DFT results

When C11H12NO5P (P2_1) is calculated with r²SCAN+rVV10, the C 2p orbital occupancy per atom is 2.7, the DOS-weighted average of E − E_VBM over occupied C 2p states is -4.74 eV, the H 1s orbital occupancy per atom is 0.7, the DOS-weighted average of E − E_VBM over occupied H 1s states is -5.18 eV, the P 3p orbital occupancy per atom is 1.9 and the DOS-weighted average of E − E_VBM over occupied P 3p states is -2.99 eV.

We ran r2SCAN on ordered ScSb0.8As0.2 (I4/mmm) and found that its Sc 3d orbital occupancy per atom is 1.8, its centre of gravity of the occupied Sc 3d states with respect to the Fermi energy is -2.21 eV, its Sb 5s orbital occupancy per atom is 1.6, its centre of gravity of the occupied Sb 5s states with respect to the Fermi energy is -9.33 eV, its Sb 5p orbital occupancy per atom is 4.0 and its centre of gravity of the occupied Sb 5p states with respect to the Fermi energy is -2.48 eV.

When Rb4Cd3SnBr12 (Im-3m) is calculated with r²SCAN+rVV10, the Sn 5p orbital occupancy per atom is 1.5, the Br 4p orbital occupancy per atom is 5.6 and the DOS-weighted average of E − E_VBM over occupied Br 4p states is -2.63 eV.

We ran r²SCAN+rVV10 on LiCeYS4 (Imma) and found that its Ce 5d orbital occupancy per atom is 2.1, its Ce 4f orbital occupancy per atom is 1.0, its DOS-weighted average of E − E_VBM over occupied Ce 4f states is -0.58 eV, its Y 4d orbital occupancy per atom is 1.7, its S 3p orbital occupancy per atom is 4.7 and its DOS-weighted average of E − E_VBM over occupied S 3p states is -1.28 eV.

We ran r2SCAN on KMoSbO5 (P2_1/c) and found that its Sb 5p orbital occupancy per atom is 1.5, its DOS-weighted average of E − E_VBM over occupied Sb 5p states is -3.19 eV, its O 2p orbital occupancy per atom is 4.9 and its DOS-weighted average of E − E_VBM over occupied O 2p states is -2.47 eV.

We ran r²SCAN+U on Ba3Fe2AlO9 (P-3m1) and found that its O 2p orbital occupancy per atom is 5.1 and its centre of gravity of the occupied O 2p states with respect to the Fermi energy is -1.98 eV.

We ran r2SCAN on BiScO3 (P2_1/c) and found that its Bi 6s orbital occupancy per atom is 1.7, its DOS-weighted average of E − E_VBM over occupied Bi 6s states is -8.05 eV, its Bi 6p orbital occupancy per atom is 1.4, its DOS-weighted average of E − E_VBM over occupied Bi 6p states is -3.32 eV, its Sc 3d orbital occupancy per atom is 1.2 and its DOS-weighted average of E − E_VBM over occupied Sc 3d states is -2.53 eV.

We ran r2SCAN on PtCuAl (Fdd2) and found that its Pt 5d orbital occupancy per atom is 9.1, its centre of gravity of the occupied Pt 5d states with respect to the Fermi energy is -4.13 eV, its Cu 3d orbital occupancy per atom is 9.7, its centre of gravity of the occupied Cu 3d states with respect to the Fermi energy is -3.30 eV, its Al 3p orbital occupancy per atom is 2.3 and its centre of gravity of the occupied Al 3p states with respect to the Fermi energy is -4.75 eV.

We ran r2SCAN on K4U3O8(AsO4)2 (P2_1/c) and found that its K 3p orbital occupancy per atom is 6.0, its DOS-weighted average of E − E_VBM over occupied K 3p states is -11.33 eV, its U 6d orbital occupancy per atom is 1.7, its DOS-weighted average of E − E_VBM over occupied U 6d states is -3.29 eV, its U 5f orbital occupancy per atom is 2.5 and its DOS-weighted average of E − E_VBM over occupied U 5f states is -1.80 eV.

When ordered SrNi2Sb0.5As1.5 (P-4m2) is calculated with r2SCAN, the Ni 3d orbital occupancy per atom is 9.0, the centre of gravity of the occupied Ni 3d states with respect to the Fermi energy is -1.82 eV, the Sb 5s orbital occupancy per atom is 1.7, the centre of gravity of the occupied Sb 5s states with respect to the Fermi energy is -9.91 eV, the Sb 5p orbital occupancy per atom is 3.6 and the centre of gravity of the occupied Sb 5p states with respect to the Fermi energy is -3.89 eV.

We ran r2SCAN on Y2Pd3AuGe4 (P-4m2) and found that its Y 4d orbital occupancy per atom is 2.0, its centre of gravity of the occupied Y 4d states with respect to the Fermi energy is -2.47 eV, its Pd 4d orbital occupancy per atom is 9.2, its centre of gravity of the occupied Pd 4d states with respect to the Fermi energy is -3.86 eV, its Au 5d orbital occupancy per atom is 9.6 and its centre of gravity of the occupied Au 5d states with respect to the Fermi energy is -5.38 eV.

When Ni3Pd2Pt3 (C2/m) is calculated with r2SCAN, the Ni 3d orbital occupancy per atom is 8.7, the centre of gravity of the occupied Ni 3d states with respect to the Fermi energy is -2.20 eV, the Pd 4d orbital occupancy per atom is 9.3, the centre of gravity of the occupied Pd 4d states with respect to the Fermi energy is -3.07 eV, the Pt 5d orbital occupancy per atom is 9.0 and the centre of gravity of the occupied Pt 5d states with respect to the Fermi energy is -3.55 eV.